DFT results

Task: estimate the GGA-PBE result for lanthanum oxytelluride (La2O2Te) (I4/mmm) (+2% (001) biaxial strain).
Answer: strain normal to the (001) plane -1.508 %

Q: What does r²SCAN+D3(BJ) give for alpha-tin monoxide (P4/nmm) (-2% (001) biaxial strain)?
A: The strain normal to the (001) plane is 1.115 %.

Q: What does GGA-PBEsol give for ordered Sr0.5Ca0.5TiO3 (I-42m) (-3% (001) biaxial strain)?
A: The strain normal to the (001) plane is 2.213 %.

Task: estimate the GGA-PBE result for Ba2SnTiO6 (P4/mmm) (+1.6% (001) biaxial strain).
Answer: strain normal to the (001) plane -1.063 %

Task: estimate the GGA-PBEsol result for Cs2Cu2TiSe4 (P42/mcm) (-1% (001) biaxial strain).
Answer: strain normal to the (001) plane 0.906 %

Task: estimate the GGA-PBEsol result for CsFe2SiAs (I4mm) (+1.5% biaxial strain in the (001) plane).
Answer: strain normal to the (001) plane -1.695 %

Task: estimate the r2SCAN meta-GGA result for Zn2SiO4 (I-42d) (+0.75% biaxial strain in the (001) plane).
Answer: strain normal to the (001) plane -0.976 %

Q: What does GGA-PBEsol give for ruthenium dioxide (RuO2) (P42/mnm) (+2.4% (001) biaxial strain)?
A: The strain normal to the (001) plane is -1.902 %.

Q: What does r2SCAN meta-GGA give for W2TeO9 (P4/mmm) (-2% (001) biaxial strain)?
A: The strain normal to the (001) plane is 0.261 %.

Task: estimate the GGA-PBE result for HfZrO4 (P-4m2) (-0.75% biaxial strain in the (001) plane).
Answer: strain normal to the (001) plane 0.331 %

Task: estimate the GGA-PBE result for Ga2AlP3 (I-4m2) (-0.8% (001) biaxial strain).
Answer: strain normal to the (001) plane 0.709 %

Q: What does rev-vdW-DF2 give for CdTeMoO6 (P-421m) (-3% (001) biaxial strain)?
A: The strain normal to the (001) plane is 2.300 %.

Task: estimate the GGA-PBE result for Co2PdPtCu4 (P4mm) (+1.5% (001) biaxial strain).
Answer: strain normal to the (001) plane -2.287 %

Task: estimate the r2SCAN meta-GGA result for MoNi (P4/mmm) (+1.6% biaxial strain in the (001) plane).
Answer: strain normal to the (001) plane -1.744 %

Task: estimate the GGA-PBE result for NiCu (I41/amd) (+1.5% (001) biaxial strain) (remark: doubtful).
Answer: strain normal to the (001) plane -1.969 %

Q: What does r2SCAN meta-GGA give for Ag2CuAl9 (P4/mmm) (+1.6% biaxial strain in the (001) plane)?
A: The strain normal to the (001) plane is -1.396 %.

Q: What does GGA-PBEsol give for TiVFe2 (P4/mmm) (-1% biaxial strain in the (001) plane)?
A: The strain normal to the (001) plane is 1.068 %.

Task: estimate the GGA-PBEsol result for fcc copper (-1% (001) biaxial strain) (remark: doubtful).
Answer: strain normal to the (001) plane 1.601 %

Task: estimate the GGA-PBE result for Sr2RuNbO6 (P4/mmm) (+1% (001) biaxial strain).
Answer: strain normal to the (001) plane -0.444 %

Q: What does GGA-PBEsol give for HfTiO4 (I-4m2) (-2.4% biaxial strain in the (001) plane)?
A: The strain normal to the (001) plane is 3.538 %.

Q: What does r2SCAN meta-GGA give for TiNbRu4Al2 (P4/mmm) (-2% (001) biaxial strain)?
A: The strain normal to the (001) plane is 1.706 %.

Task: estimate the GGA-PBEsol result for niobium dioxide (NbO2) (I41/amd) (-3% (001) biaxial strain).
Answer: strain normal to the (001) plane 0.987 %

Q: What does GGA-PBE give for InGa3Al2N6 (P-4m2) (-1.5% (001) biaxial strain)?
A: The strain normal to the (001) plane is 1.612 %.

Task: estimate the GGA-PBEsol result for Li4Na2HgPb (P4/mmm) (+1.6% (001) biaxial strain).
Answer: strain normal to the (001) plane -0.998 %

Task: estimate the GGA-PBE result for ordered Zr0.75Ti0.25O2 (I-42m) (+0.75% (001) biaxial strain).
Answer: strain normal to the (001) plane -0.474 %

Q: What does r2SCAN meta-GGA give for barium monoferrite (BaFe2S4) (+2.4% (001) biaxial strain)?
A: The strain normal to the (001) plane is -0.435 %.

Q: What does GGA-PBE give for RuPt4 (I4/mmm) (-1.5% (001) biaxial strain)?
A: The strain normal to the (001) plane is 1.699 %.

Task: estimate the r2SCAN meta-GGA result for CuAu-I-type GaAs0.5Sb0.5 (-2.4% (001) biaxial strain).
Answer: strain normal to the (001) plane 2.010 %

Q: What does r2SCAN meta-GGA give for HfTiVN3 (I4mm) (-1.2% biaxial strain in the (001) plane)?
A: The strain normal to the (001) plane is 0.596 %.

Task: estimate the DFT-LDA result for ordered Zr0.5Ti0.5Se2 (I-4m2) (+1.5% (001) biaxial strain).
Answer: strain normal to the (001) plane -1.030 %

Q: What does GGA-PBEsol give for lead hafnate (PbHfO3) (I4/m) (+1% (001) biaxial strain)?
A: The strain normal to the (001) plane is -0.309 %.

Task: estimate the GGA-PBE result for Sr2BiAsO6 (I4/m) (-1.5% (001) biaxial strain).
Answer: strain normal to the (001) plane 1.068 %